Calculated properties

According to HSE06, triclinic AuAg7Si2O8 (P1) has a calculated direct band gap of 2.41 eV and a calculated band gap with SOC of 1.91 eV.
At the r2SCAN+rVV10 level, tetragonal CuPS3 (P42/mnm) shows a formation energy from the elements of -0.13 eV/atom.
At the HSE06 level, trigonal Be4MgN3 (P-3m1) shows a calculated band gap E_g of 0.40 eV.
According to r2SCAN, the (01-12) surface of rhombohedral CaTiO3 (calcium titanate) (R-3) has a surface energy σ of 0.95 J/m^2.
At the HSE06 with spin-orbit coupling where it matters, averaged at 300 K, over all directions level, tetragonal AlCuSiTe4 (I-4) (carriers: holes) shows a ⟨m_h*⟩ (HSE06) of 0.51 m_0.
According to derived from HSE06, and from the study of doping limits (r2SCAN, against HSE06's band edges), NaLiHgZnGa2S6 (C2) has an energy difference between the n-type and p-type doping limits of 0.56 eV.
At the r2SCAN+U level, orthorhombic Cu2O (cuprous oxide) (Aem2) shows a formation energy from the elements of -0.54 eV/atom. Experiment gives Cu2O (cubic, Pn-3m) a formation enthalpy of -168.6 kJ/mol.
According to r2SCANh, monoclinic WV7Ta7HfO40 (Cm) has a formation energy from the elements of -2.83 eV/atom.
At the r2SCAN+rVV10 level, the (211) surface of Mg3In2Sn3As8 (P-42m) (remark: perhaps lowered by a distortion) shows a surface energy σ of 0.81 J/m^2.
At the r2SCAN level, the H(i) defect in orthorhombic LiB6C (Amm2) shows a H–host binding energy for a single guest atom of -1.41 eV, a ΔV on adding one H atom of 2.0 Å3 and a H-induced change in net cell magnetic moment (one atom added) of 1 μB.
At the r2SCAN level, Cd2InO2(BO3) (Pbam) shows a shear modulus G of 46 GPa and a Young's modulus E of 126 GPa.
According to r2SCAN, orthorhombic In2CuPt2Zr3Sb (Amm2) has a mean atomic volume of 19.4 Å3/atom.
According to r2SCAN, the tetragonal AlGaTi2(203) surface (P4/mmm) has a work function φ of 4.19 eV.
According to r2SCAN+rVV10, trigonal Sn2ThBa2P4 (P-3m1) has a bulk modulus B_0 of 55 GPa.
At the r2SCAN level, trigonal HgHfSc3B7 (P-31m) shows a mean atomic volume of 11.4 Å3/atom.
According to r2SCAN, the cubic AgCu4Zr(311) surface (F-43m) (remark: on the Cu3Ag side of (311), C next to Zr, H to Cu and Zr) has a dissociative chemisorption energy of CH4 with fragments on neighbouring sites at the r²SCAN level of -0.68 eV.